First-principles data

Calculations on TlYP2Se6 in P21 with r2SCAN+rVV10 yield a bulk modulus of 29 GPa.